DFT results

According to r²SCAN on r²SCAN+rVV10 geometries, one Ar atom in fluorinated silica glass (SiOF) at 7 at.% F (simulated as Si36F8O68) (at one cell's lowest site, centred 3 Å from the nearest atom of the undisturbed glass, closest contact Ar to F 3.08 Å) (remark: not checked against measurements; the glass is a bond-switching model) has a solution energy (from the free gas, negative if bound) of -0.06 eV.
At the PBE0-D3(BJ)//ωB97X-D3(BJ) level, the gas-phase dissociation PH(NMe2) → P(NMe2) + H (remark: not checked against measurements) shows a bond dissociation energy at 0 K of 3.13 eV.
At the HSE06 on r²SCAN+rVV10 geometries level, Gd-doped wurtzite AlN with Gd on 16.7% of cation sites ((0001) film at -2% biaxial strain, one quasi-random Al40Gd8N48 cell, uniform polarization reversal through the layered hexagonal structure) (remark: not checked against measurements) shows a switching barrier of 545.0 meV per formula unit.
According to ωB97M-V//PBE0-D3(BJ), the gas-phase reaction AlH(CH3)I → AlH(CH3) + I (remark: not checked against measurements) has a reaction enthalpy at 298 K of 355.2 kJ/mol.